aqueous [Hg(C3H3O4)(OH)(H2O)2] (seesaw, singlet, ligand bound by 1 carboxyl O, protonated at carboxyl O; ligand, in any protonation state: malonate) was studied in ωB97M-V/SMD//B3LYP-D4 with 12 explicit outer waters, where its sum of IAO charges on the outer-shell water molecules equals 0.05 e. Within ωB97M-V/SMD//B3LYP-D4 with 12 explicit outer waters, [Cu(H₂PO₄)(H₂O)₂] in water (T-shaped, singlet, ligand bound by 1 phosphoryl O, protonated at phosphoryl O ×2; ligand, in any protonation state: phosphate) is found to have a sum of IAO charges on the outer-shell water molecules of 0.13 e. aqueous [Au(NH3)2(OH)(H2O)]²⁺ (square planar, singlet) was studied in ωB97M-V/SMD//B3LYP-D4 with 12 explicit outer waters, where its sum of IAO charges on the outer-shell water molecules equals 0.43 e. [Ag(C₂H₇NO)(H₂O)]⁺ in aqueous solution (linear, singlet, ligand bound by 1 amine N, protonated at alcohol O; ligand, in any protonation state: ethanolamine) was studied in ωB97M-V/SMD//B3LYP-D4 with 12 explicit outer waters, where its sum of IAO charges on the outer-shell water molecules equals 0.21 e. [Fe(C₄H₅NO₄)(H₂O)₃]⁺ in aqueous solution (octahedral, sextet, ligand bound by 1 amine N and 2 carboxyl O; ligand, in any protonation state: iminodiacetate) was studied in ωB97M-V/SMD//B3LYP-D4 with 12 explicit outer waters, where its sum of IAO charges on the outer-shell water molecules equals 0.40 e. Within ωB97M-V/SMD//B3LYP-D4 with 12 explicit outer waters, ZnF₄²⁻ (aq) (four-coordinate tetrahedral, total spin 0) is found to have a sum of IAO charges on the outer-shell water molecules of -0.58 e. Within ωB97M-V/SMD//B3LYP-D4 with 12 explicit outer waters, [IrCl₆]³⁻(aq) (octahedral structure, 2S + 1 = 1) is found to have a sum of IAO charges on the outer-shell water molecules of -0.62 e. Within ωB97M-V/SMD//B3LYP-D4 with 12 explicit outer waters, [Ti(C₇H₅O₂)(OH)₃(H₂O)₂] in water (octahedral, singlet, ligand bound by 1 carboxyl O; ligand, in any protonation state: benzoate) is found to have a sum of IAO charges on the outer-shell water molecules of 0.15 e.